We ran RPBE on ordered InP0.5As0.5 in P-4m2 and found that its cell volume per atom is 29.3 A^3/atom. When Bi2RuFeO6 in C2/m (at p = 4.5 GPa) is calculated with PET-OMat-S (machine-learned potential), the cell volume per atom is 12.5 A^3/atom.